Simulation summary

1. monoclinic BaMnS4Y (space group P2_1/m, no. 11), K replacing Ba, substitution level 1/4: PET-OMat-S (machine-learned potential) substitution energy 2.11 eV
2. tetragonal GeS2 (germanium disulfide) (space group P4_2/nmc, no. 137), Sn replacing S, substitution level 1/16: SCAN+rVV10 substitution energy 1.30 eV
3. tetragonal Al2Co (space group P4/mmm, no. 123), Ge replacing Al, substitution level 1/16: HSE06 substitution energy 0.66 eV
4. tetragonal PdTa (space group P4/nmm, no. 129), Ti replacing Pd, substitution level 1/16: r²SCAN+SOC (remark: doubtful: it includes the strain energy of another functional's geometry) substitution energy 1.33 eV
5. orthorhombic GeNi2SbZr2 (space group Fdd2, no. 43), Hf replacing Zr, substitution level 1/8: PBEsol substitution energy 0.23 eV
6. monoclinic Cu2Sr2Zn (space group C2/m, no. 12), Li replacing Cu, substitution level 1/14: PET-OMat-S (machine-learned potential) substitution energy 0.10 eV
7. chalcopyrite copper indium sulfide, Ge replacing Cu, substitution level 1/8: r²SCAN+D3(BJ) substitution energy 2.76 eV
8. triclinic C3Ta2V2 (space group P-1, no. 2), Nb replacing Ta, substitution level 1/10: SevenNet-0 (machine-learned potential) substitution energy 0.17 eV
9. tetragonal Nb5Te4 (space group I4/m, no. 87), Mn replacing Nb (7-fold site), substitution level 1/15: PBEsol (remark: doubtful: it relaxed to a cell whose proportions differ from the given one's by over 8%) substitution energy 0.70 eV
10. trigonal CuGe2Pt3Sc3 (space group P31m, no. 157), Zr replacing Sc, substitution level 1/9: PBEsol substitution energy 0.21 eV
11. Ti (space group P6/mmm), Cr substituting for Ti (11-fold site), 1 in 36: HSE06 substitution energy 1.96 eV
12. hexagonal CoSiTi (space group P-62m, no. 189), Cd replacing Ti, substitution level 1/9: r2SCAN substitution energy 3.10 eV
13. orthorhombic Al6As3GaP4 (space group Imm2, no. 44), Si replacing P (site 2 of 2), substitution level 1/8: r²SCAN-L (remark: doubtful: it includes the strain energy of another functional's geometry) substitution energy 1.78 eV
14. Ca2Mg3Y (space group P4/mmm), Cd substituting for Mg (14-fold site), 1 in 12: GAM substitution energy -0.26 eV
15. trigonal Ca3Ga3Ge2Pd (space group P31m, no. 157), Si replacing Ge, substitution level 1/6: r²SCAN+SOC (remark: doubtful: it includes the strain energy of another functional's geometry) substitution energy 0.38 eV
16. monoclinic Ga5Rh6Sc (space group C2/m, no. 12), Ge replacing Ga (site 3 of 3), substitution level 1/15: vdW-DF2 (remark: doubtful: it includes the strain energy of another functional's geometry) substitution energy 1.08 eV
17. orthorhombic CoGe2Ni3Si2 (space group Amm2, no. 38), Ir replacing Co, substitution level 1/4: HSE06 substitution energy -0.87 eV
18. rhombohedral Al3B2Ga3P8 (space group R3m, no. 160), N replacing P (site 1 of 8), substitution level 1/24: PET-OMat-S+D3(BJ) (machine-learned potential) substitution energy 0.29 eV
19. 15R-silicon carbide, Te replacing Si (site 4 of 5), substitution level 1/35: PBEsol substitution energy 6.87 eV
20. orthorhombic Pt2SiY (space group Pnma, no. 62), Al replacing Si, substitution level 1/8: r2SCAN substitution energy -0.11 eV
21. tetragonal Ag2Au2Sr (space group I4/mmm, no. 139), Li replacing Ag, substitution level 1/10: r2SCAN substitution energy -0.62 eV
22. tetragonal CaCl2Cs2I2 (space group I4/mmm, no. 139), Se replacing I, substitution level 1/10: SevenNet-0 (machine-learned potential) substitution energy 1.69 eV
23. trigonal Au2In2Sn (space group P-3m1, no. 164), Ga replacing Au, substitution level 1/12: PET-OMat-S (machine-learned potential) substitution energy 0.61 eV
24. monoclinic S2Sb6Te7 (space group C2/m, no. 12), P replacing Te (site 2 of 4), substitution level 1/21: PET-OMat-S (machine-learned potential) substitution energy 0.92 eV